DFT results

With LDA+U, we obtain for CdCoAl$_{4}$O$_{8}$ (F-43m, No. 216) a maximum site-projected spin moment of 2.590 μ_B.

Calculations on Ni$_{3}$Cd (I4/mmm, No. 139) with DFT (LDA) yield a magnetic moment of 0.20 μB per atom.

With MACE-MPA-0 (machine-learned potential), we obtain for GdLaO3 (P63/mmc) an arithmetic mean of the Voigt and Reuss shear moduli of 38.03 GPa, a Hill-averaged Young's modulus of 102.6 GPa, an elastic stiffness constant C$_{11}$ of 190.2 GPa, an elastic stiffness constant C$_{12}$ of 133.5 GPa, an elastic stiffness constant C$_{13}$ of 67.26 GPa and an elastic stiffness constant C$_{33}$ of 143.8 GPa.

Calculations on PdPtCu$_{2}$O$_{4}$ (P2/m, No. 10) (uniaxial [001] strain of -3%) with DFT (LDA) yield a volume of 10.5 Å³/atom.

With DFT (PBEsol), we obtain for PbMg$_{2}$ZnTe$_{4}$ (Pmm2, No. 25) a volume of 34.4 Å³/atom.

With MACE-MPA-0 (machine-learned potential), we obtain for LiZrNiIn (P4/nmm, No. 129) a bulk modulus B$_{0}$ of 74 GPa.

With r2SCAN+D3(BJ)-ATM, we obtain for Li$_{2}$Ga$_{2}$SiS$_{6}$ (Cc, No. 9) a calculated band gap E$_{g}$ of 3.00 eV.

Calculations on MgV$_{2}$TaO$_{6}$ (R3, No. 146) with DFT (PBEsol) yield a magnetic moment of 0.50 μB per atom.